DFT results

α-quartz SiO2 in P3221, Sb on Si's site, net spin 0 μB at charge +1 and 1 μB at charge 0 by r²SCAN + one-dimensional multiphonon theory with HSE06 coupling (remark: one vibration describes it poorly; depends on where the coupling is taken; such values missed their lab check badly, and real capture can be far faster) -> direct multiphonon hole capture cross-section at room temperature, charge state 0 1.5e-16 cm²
dissociative electron capture by gaseous SnH2I to give SnHI⁻ and atomic hydrogen by CCSD(T)//ωB97X-D3(BJ) (remark: not checked against measurements) -> 0 K thermochemical threshold energy 0.00 eV
the gas-phase dissociation Hf(NH2)2(NMe2)2 → Hf(NH2)2(NMe2) + NMe2 by B2GP-PLYP-D3(BJ)//ωB97X-D3(BJ) (remark: not checked against measurements) -> energy required to break the bond at T = 0 K 4.14 eV
fluorine-terminated m-ZrO2(-111) with a F surface density of 18.0 nm⁻², ligand transfer F* + BCl3 → Cl* + BFCl2, which hands Cl to a top Zr atom (originally bonded to 5 F and 3 O), simulation cell with a 1.33 nm² cross-section parallel to the surface by rev-vdW-DF2//r²SCAN+rVV10 (remark: r2SCAN+rVV10 missed its lab check on barriers; a higher saddle may lie on the way; includes a rearrangement after desorption; the starting site has a lower form; the surface is metastable, as it has a lower form) -> highest overall barrier between any state and a later state, with the desorption step counted 0.54 eV
Ge_S in free-standing monolayer 2H-MoS2 by r²SCAN+rVV10 with spin–orbit coupling (remark: such values missed their lab check) -> trap level E_t − E_v (-1/-2) 2.05 eV, trap depth E_c − E_t (-1/-2) -0.32 eV, ε(-1/-2) vs. vacuum -4.07 eV
the gas-phase dissociative electron attachment e⁻ + Co(allyl)(CO) → Co(CO) + allyl⁻ by PBE0-D3(BJ)//ωB97X-D3(BJ) (remark: not checked against measurements) -> 0 K thermochemical threshold energy 2.28 eV
the reaction cyclo[C(CCH)CCHCHCHCH]* → cyclo[C(C)CCHCHCHCH]* + CH* on Mo(110) precovered with 10.7 O per nm², 1.12 nm² cell by r²SCAN+rVV10//rev-vdW-DF2 (remark: the same calculation in rev-vdW-DF2 missed its lab check on clean surfaces' barriers; the layer has a lower arrangement that the search missed; the barrier may be too high, as the path starts above the reactants' lowest state; the layer rearranges into a higher form than its reference, and a lower one may exist) -> reverse activation energy relative to the separately adsorbed products 1.61 eV, change in apparent activation energy relative to the clean surface, both measured from the gas phase 2.30 eV
Ta in Im-3m, Be substituting for Ta at the unstable stacking fault for 1/2[1-11] slip on (110) by r²SCAN -> Bader charge of Be at the site nearest the fault plane 0.07 e, shortest interatomic distance from Be at the site adjacent to the fault plane (closest site) 2.645 Å, Bader charge of Be far from the fault 0.06 e, Be nearest-neighbour distance far from the fault plane 2.804 Å, defect relaxation volume away from the fault, in the bulk-like region -6.6 Å^3
hydrogenated amorphous silicon carbonitride (a-SiCN:H, 39 at.% H, Si36N22C28H54 cell), reaction Si-N + HBr → Si-Br + H-N of one molecule with one Si-N bond, at one 1.77 Å bond picked for a low transition state, with the attacked Si bonded to 1 H, 1 N and 2 C, and the leaving N to 1 H and 2 Si at angles of 114° and 121° to the bond, at the transition state by r²SCAN+rVV10 (remark: the glass is a bond-switching model; the highest of 2 saddles) -> attacked-Si Bader charge 2.81 e, AIM charge on the departing nitrogen atom -1.88 e, net atomic charge of the molecule's Br from Bader analysis -0.36 e, Bader charge on the transferred H atom 0.27 e
gas-phase ion-pair formation e⁻ + i-C4H10 → tBu⁺ + H⁻ + e⁻, parent molecule: isobutane by B2GP-PLYP-D3(BJ)//ωB97X-D3(BJ) (remark: not checked against measurements) -> 0 K thermochemical threshold energy 10.18 eV
HfMoSi in Pnma, r2SCAN structure, axes b < a < c by r²SCAN -> Sharvin conductance per unit area through the (111) plane 0.332 ×10¹⁵ S/m²
amorphous In-Ga-Zn oxide (In:Ga:Zn = 3:2:1), O atom (bonded to 1 In, 1 Ga and 1 Zn; 3.63 Å from the defect) at an O vacancy holding one H (charge -1; as H on metal; the missing O was bonded to 2 In and 1 Zn; nearest metals In at 2.0 Å, Zn at 2.3 Å, In at 2.5 Å, Ga at 2.8 Å and Ga at 3.4 Å) by HSE06 on r²SCAN geometries (remark: such values missed their lab check; a learned potential made the glass; it may ionize in a larger cell; metals trap two of the electrons, and in HSE06 such forms are almost never as stable as charge +1; the sign means little, as η is near 1) -> nuclear quadrupole coupling constant C_Q of ¹⁷O 3.68 MHz